First-principles data

r2SCAN run on YMn4P2 (space group P42/mnm) finished: formation energy = -0.75 eV per atom
r2SCAN run on FeRh₂Zn (space group P4/mmm) finished: elastic stiffness constant C11 = 305 GPa, elastic stiffness constant C12 = 167 GPa, elastic stiffness constant C13 = 159 GPa, elastic stiffness constant C33 = 294 GPa, elastic stiffness constant C44 = 118 GPa, elastic stiffness constant C66 = 123 GPa
r²SCAN+rVV10 run on Sr₂La₄Sb₃O₂ (space group I4/mmm) finished: V/N = 28.8 Å^3/atom
r2SCAN run on YCo12B6 (space group R-3m) finished: Y-4d N(E_F) per eV per Y atom = 0.27, Co-3d N(E_F) per eV per Co atom = 0.75, B-2p N(E_F) per eV per B atom = 0.16
r²SCAN+rVV10 run on GaZr₂Te₄ (space group P2/m) finished: lightness (L*) = 61, CIE 1976 a* coordinate = 8, b* coordinate in CIELAB colour space = -1, chroma C* = 8
r2SCAN run on ZrNb2Mo2 (space group Cmcm) finished: elastic stiffness constant C44 = 75.1 GPa, elastic stiffness constant C55 = 12.7 GPa, elastic stiffness constant C66 = 41.6 GPa
r2SCAN run on CaCdP₂O₇ (space group P1̄) finished: m* of holes at 18° from the normal to (001) = 3.2 m_e, effective hole mass along a direction 21 degrees from the crystallographic b axis = 4.1 m_e, hole effective mass m_h* at 22° to the [11̄1] axis = 13 m_e
r²SCAN shifted to the HSE06 gap with spin–orbit coupling run on SrBiGaO₄ (space group Cmcm) finished: long-wavelength limit of the optical refractive index n_∞ = 2.06, ε_∞ = 4.26, RI at 589 nm = 2.16, zero-frequency electronic birefringence Δn(0) = 0.189, birefringence at 589 nm = 0.231, V_d = 14
HSE06 run on Ce₂TeF₄ (space group R3̄m) finished: theoretical band gap = 2.85 eV
r²SCAN shifted to the HSE06 gap run on BaVO₂(PO₄) (space group P2₁/c) finished: long-wavelength limit of the optical refractive index n_∞ = 1.90, ε_∞ = 3.60, RI at 589 nm = 1.95, zero-frequency electronic birefringence Δn(0) = 0.115, birefringence at 589 nm = 0.130, V_d = 25
r2SCAN run on ScZr₃ (space group Imm2) finished: elastic stiffness constant C44 = 43.0 GPa, elastic stiffness constant C55 = 49.1 GPa, elastic stiffness constant C66 = 41.4 GPa
r2SCAN run on Ba₂RhIr₃Sb₄ (space group P4̄m2) finished: NN Ir–Sb separation = 2.66 Å, NN Rh–Sb separation = 2.69 Å, NN Ba–Sb separation = 3.53 Å